Simulation summary

crystal & symmetry & case & functional & remark & result \\
\hline
WMo$_{3}$TaY & R3m & - & DFT (r2SCAN) & - & D(E) averaged from about 0.4 eV below to about 0.4 eV above E$_{F}$ 0.514 states/eV per atom \\
rock salt GdSb & - & Gd$_\text{i}^{×}$ defect, 32 atoms per supercell & DFT (r2SCAN) & doubtful & D(E) averaged from about 0.4 eV below to about 0.4 eV above E$_{F}$ 0.263 states/eV per atom; spin polarization ratio near the Fermi energy 44.01 % \\
Ti$_{2}$CN & R$\bar{3}$m & Mo$_\text{Ti}$ defect, doped with 7.14% molybdenum & LAK & - & D(E) averaged from about 0.4 eV below to about 0.4 eV above E$_{F}$ 0.285 states/eV per atom \\
WSiC$_{2}$ & P3m1 & Si$_\text{C}^{×}$ defect (next to 4 Si), 32 atoms per supercell & DFT (PBEsol) & - & D(E) averaged from about 0.4 eV below to about 0.4 eV above E$_{F}$ 0.329 states/eV per atom \\
ordered Ti$_{3}$Ga$_{0.5}$Al$_{0.5}$C & P4/mmm & Mg$_\text{Ti}$ defect (site 3 of 3), doped with 16.7% magnesium & PW91 & - & D(E) averaged from about 0.4 eV below to about 0.4 eV above E$_{F}$ 0.683 states/eV per atom \\
HfZrTiN3 & P3m1 & neutral Zr vacancy, 24-atom cell & DFT (PBE) & - & D(E) averaged from about 0.4 eV below to about 0.4 eV above E$_{F}$ 0.313 states/eV per atom \\
Mo$_{3}$TiCN$_{3}$ & P3m1 & - & DFT (PBEsol) & - & D(E) averaged from about 0.4 eV below to about 0.4 eV above E$_{F}$ 0.330 states/eV per atom \\
MoN & P6$_{3}$/mmc & V$_\text{Mo}^{×}$ defect (site 1 of 2), 32 atoms per supercell & PBE+rVV10L & - & D(E) averaged from about 0.4 eV below to about 0.4 eV above E$_{F}$ 0.376 states/eV per atom \\
TaWS4 & P-3m1 & N substituting for S (site 4 of 4), 1 in 24 & vdW-DF-C09 & - & D(E) averaged from about 0.4 eV below to about 0.4 eV above E$_{F}$ 0.330 states/eV per atom \\
TaNbCN & P3m1 & neutral Ta-on-Nb antisite, 36-atom cell & DFT (PBE) & - & D(E) averaged from about 0.4 eV below to about 0.4 eV above E$_{F}$ 0.549 states/eV per atom \\
HfTi2N3 & P-3m1 & Cl substituting for N (next to 6 Ti), 1 in 12 & r2SCAN+rVV10+SOC & - & D(E) averaged from about 0.4 eV below to about 0.4 eV above E$_{F}$ 0.391 states/eV per atom \\
TiHf$_{2}$N$_{3}$ & C2/m & - & DFT (PBEsol) & - & D(E) averaged from about 0.4 eV below to about 0.4 eV above E$_{F}$ 0.379 states/eV per atom \\
Sn$_{2}$SiGe$_{3}$ & P3m1 & - & DFT-LDA & - & D(E) averaged from about 0.4 eV below to about 0.4 eV above E$_{F}$ 0.063 states/eV per atom \\
AuNa & Pm$\bar{3}$m & - & DFT (PBE) & - & D(E) averaged from about 0.4 eV below to about 0.4 eV above E$_{F}$ 0.186 states/eV per atom; mixing energy relative to Au and Na in the Im$\bar{3}$m structure -269.7 meV/atom \\
ordered TiS$_{0.5}$Se$_{1.5}$ & P3m1 & V$_\text{Se}^{×}$ defect (site 2 of 3), 24 atoms per supercell & DFT-LDA & doubtful & D(E) averaged from about 0.4 eV below to about 0.4 eV above E$_{F}$ 0.452 states/eV per atom \\
YCI & - & 2D sheet & DFT (PBEsol) & - & D(E) averaged from about 0.4 eV below to about 0.4 eV above E$_{F}$ 0.249 states/eV per atom \\